| crystal | case | method | remark | transition level above valence band of Si (0/-1) [eV] |
|---|---|---|---|---|
| interstitial H atom close to the interface between SiO<sub>2</sub> and Si(001) (model no. 3) | site in a-SiO<sub>2</sub> at 5.6 Å from interface no. 1, bound to 1 O in the +1 state and to 1 Si in the -1 state | TASK | one site in one model; one charge is only metastable; a lower state of another sort isn't counted; its depth differs with its charge; the same calculation in HSE06 missed its lab check | -0.24 |